Calculated properties

compound	symmetry	case	expt.	method	result
triclinic Bi₂NiHfO₆	P1̄	-	-	r²SCAN+U+rVV10	D_calc 8.58 g/cc; decomposition energy ΔE_d (compound minus competing phases) 61 meV atom⁻¹
tetragonal Mn₅PtAs₂	I4/mmm	-	-	r²SCAN+rVV10	D_calc 8.30 g/cc; decomposition energy ΔE_d (compound minus competing phases) 21 meV atom⁻¹; cohesion energy 4.15 eV per atom; electronic density of states at the Fermi level N(E_F) 0.43 per eV per atom
tetragonal In₂WN₄	I4̄	-	-	r²SCAN	D_calc 6.76 g/cc; decomposition energy ΔE_d (compound minus competing phases) 170 meV atom⁻¹; cohesion energy 4.65 eV per atom
tetragonal WCu	P4/nmm	-	-	r²SCAN	D_calc 14.95 g/cc; decomposition energy ΔE_d (compound minus competing phases) 282 meV atom⁻¹; cohesion energy 5.65 eV per atom; electronic density of states at the Fermi level N(E_F) 0.50 per eV per atom
monoclinic Na₂FeOsO₆	P2₁/c	-	-	r²SCAN+U	D_calc 5.94 g/cc; decomposition energy ΔE_d (compound minus competing phases) 7 meV atom⁻¹; electronic density of states at the Fermi level N(E_F) 0.23 per eV per atom
Sc2Ir2B	C2/m	-	-	r²SCAN	D_calc 10.91 g/cc; decomposition energy ΔE_d (compound minus competing phases) 125 meV atom⁻¹; cohesion energy 6.60 eV per atom; electronic density of states at the Fermi level N(E_F) 0.45 per eV per atom
cubic MgCdGe	F4̄3m	-	-	r²SCAN+rVV10	D_calc 5.33 g/cc; cohesion energy 2.54 eV per atom; electronic density of states at the Fermi level N(E_F) 0.035 per eV per atom
Ti2NbO5	Pmn21	no spin	-	r²SCAN+U	D_calc 5.11 g/cc; electronic density of states at the Fermi level N(E_F) 0.348 per eV per atom
monoclinic BaInAlSi	P2₁/c	-	-	r²SCAN	D_calc 4.69 g/cc; decomposition energy ΔE_d (compound minus competing phases) 58 meV atom⁻¹; cohesion energy 3.59 eV per atom; electronic density of states at the Fermi level N(E_F) 0.03 per eV per atom
tetragonal Fe₉BeAl₁₇	P4/mmm	-	-	r²SCAN	D_calc 4.79 g/cc; decomposition energy ΔE_d (compound minus competing phases) 33 meV atom⁻¹; cohesion energy 4.18 eV per atom; electronic density of states at the Fermi level N(E_F) 0.18 per eV per atom
cubic TiCu₅	F4̄3m	-	-	r²SCAN	D_calc 8.10 g/cc; decomposition energy ΔE_d (compound minus competing phases) 61 meV atom⁻¹; cohesion energy 4.04 eV per atom; electronic density of states at the Fermi level N(E_F) 0.84 per eV per atom
orthorhombic Ca₇LaNi₄Co₄N₈	Pmm2	-	-	r²SCAN	D_calc 4.60 g/cc; decomposition energy ΔE_d (compound minus competing phases) 16 meV atom⁻¹; cohesion energy 4.69 eV per atom; electronic density of states at the Fermi level N(E_F) 0.15 per eV per atom
trigonal FeSn₂Ge	P3	-	-	r²SCAN	D_calc 5.91 g/cc; decomposition energy ΔE_d (compound minus competing phases) 106 meV atom⁻¹; cohesion energy 3.69 eV per atom
cubic barium yttrium oxide	Fd3̄m	-	-	r²SCAN	D_calc 5.10 g/cc; decomposition energy ΔE_d (compound minus competing phases) 30 meV atom⁻¹; cohesion energy 6.64 eV per atom
triclinic TlYNbO₂	P1	-	-	r²SCAN	D_calc 7.65 g/cc; decomposition energy ΔE_d (compound minus competing phases) 123 meV atom⁻¹; cohesion energy 5.93 eV per atom; electronic density of states at the Fermi level N(E_F) 0.24 per eV per atom
MgTi5Cr6Ge6	Amm2	-	-	r²SCAN	D_calc 6.06 g/cc; decomposition energy ΔE_d (compound minus competing phases) 46 meV atom⁻¹; cohesion energy 4.21 eV per atom; electronic density of states at the Fermi level N(E_F) 0.46 per eV per atom
monoclinic ZnGe₂MoO₈	P2	-	-	r²SCAN	D_calc 6.02 g/cc; decomposition energy ΔE_d (compound minus competing phases) 76 meV atom⁻¹; cohesion energy 4.96 eV per atom
hexagonal LaFe₄Si₂	P6₃/mmc	-	-	r²SCAN	D_calc 6.32 g/cc; decomposition energy ΔE_d (compound minus competing phases) -27 meV atom⁻¹; cohesion energy 4.98 eV per atom; electronic density of states at the Fermi level N(E_F) 0.38 per eV per atom
Ru2VO4F2	Pmn21	-	-	r²SCAN+U	D_calc 5.97 g/cc; decomposition energy ΔE_d (compound minus competing phases) 66 meV atom⁻¹; electronic density of states at the Fermi level N(E_F) 0.27 per eV per atom
hexagonal MoRh₈	P6̄m2	-	-	r²SCAN	D_calc 12.23 g/cc; cohesion energy 5.57 eV per atom; electronic density of states at the Fermi level N(E_F) 1.186 per eV per atom
rhombohedral NbMn₄Ga₂C₃	R3̄m	-	-	r²SCAN	D_calc 7.08 g/cc; decomposition energy ΔE_d (compound minus competing phases) 48 meV atom⁻¹; cohesion energy 5.01 eV per atom; electronic density of states at the Fermi level N(E_F) 0.36 per eV per atom
tetragonal lanthanum(III) phosphate	I4₁/a	no spin	LaPO4 (monazite, P21/c): density = 5.08 g/cm³ (calculated from cell)	r²SCAN+rVV10	D_calc 5.28 g/cc; cohesion energy 6.49 eV per atom
orthorhombic La₂MnIrN₄	Cmmm	-	-	r²SCAN	D_calc 8.73 g/cc; decomposition energy ΔE_d (compound minus competing phases) 55 meV atom⁻¹; cohesion energy 5.63 eV per atom; electronic density of states at the Fermi level N(E_F) 0.35 per eV per atom
Na3LuBr6	C2/m	no spin	-	r²SCAN+rVV10	D_calc 4.07 g/cc; cohesion energy 3.59 eV per atom